crystal, space group, case, theory, remark, result
cubic nickel indium nitride (Ni6In2N), Fm-3m, "neutral vacant nitrogen site (Va_N), 36-atom supercell, elemental reference states", HSE06, doubtful: it includes the strain energy of another functional's geometry, formation energy 0.91 eV
trigonal Ta2MoCo8Ni intermetallic, P3m1, -, PBEsol+DMFT, -, largest local d moment surviving at long times in the paramagnet 0.616 Bohr magnetons; max. instantaneous d moment 1.794 Bohr magnetons
tetragonal IrRh2Co4Ni intermetallic, I4/mmm, -, BEEF-vdW, -, electronic density of states near the Fermi level (within about 0.4 eV) 1.407 states/eV per atom; degree of spin polarisation around EF -33.03 %; highest spin magnetic moment among all atomic sites 1.671 Bohr magnetons
orthorhombic Nd2Ni2Al intermetallic, Immm, -, PBEsol, doubtful, a 4.146 angstrom; c-axis lattice parameter 8.543 angstrom; shortest interatomic distance d_min 2.491 angstrom
rhombohedral indium aluminum oxide (InAlO3), R3c, "germanium atom occupying an aluminum lattice site (Ge_Al), site fraction 1/8", HSE06, -, calculated largest gap near EF 3.706 eV; calculated energy separation between the highest filled and lowest empty states 0.000 eV
cubic PuRu intermetallic, Pm-3m, "(110)-oriented surface, 9.4-Å-thick slab", PBEsol, doubtful, electronic density of states near the Fermi level (within about 0.2 eV) 2.796 states/eV per atom; degree of spin polarisation around EF 74.31 %; highest spin magnetic moment among all atomic sites 5.109 Bohr magnetons
ThCd2, P6/mmm, "(10-11) surface, 10.6 Å film", r²SCAN, -, work function Φ 3.68 eV
tetragonal YTaAl intermetallic, P4/nmm, "(100)-oriented surface, 10.1-Å-thick slab", r2SCAN+SOC, doubtful: it includes the strain energy of another functional's geometry, E_surf 1.71 J m-2
orthorhombic La2Au intermetallic, Pnma, -, r2SCAN+SOC, doubtful: it includes the strain energy of another functional's geometry, E_form -0.66 eV atom⁻¹
rhombohedral CdHg3SeS3, R3m, -, AM05, doubtful: it includes the strain energy of another functional's geometry, enthalpy of mixing ΔH_mix from the P-43m end members CdHg3Se4 and CdHg3S4 4.207 meV/atom
hexagonal TaWMo2Co12 intermetallic, P-6m2, "vanadium atom occupying a molybdenum lattice site, site fraction 1/6", r²SCAN, doubtful, substitution energy E_sub -0.65 eV
Li2B2S5, Cmcm, "Sb substituting for S (site 1 of 3), 1 in 30", TM, -, total magnetization of the cell 1 Bohr magnetons; highest spin magnetic moment among all atomic sites 0.294 Bohr magnetons
tetragonal titanium tungsten nitride (TiWN), I41md, "phosphorus atom occupying a nitrogen lattice site (P_N), site fraction 1/10", HSE06, -, electronic density of states near the Fermi level (within about 0.4 eV) 0.391 states/eV per atom
BaAg2BSe4, I-42m, "C substituting for B, 1 in 4", HSE06, -, substitution energy E_sub 2.25 eV
tetragonal RhAg2Zn5 intermetallic, I4/mmm, -, r²SCAN, -, V/N 14.5 A^3/atom
tetragonal Nb2Mo intermetallic, I4/mmm, "(001)-oriented surface, 19.4-Å-thick slab", HSE06, doubtful: it includes the strain energy of another functional's geometry, E_surf 2.65 J m-2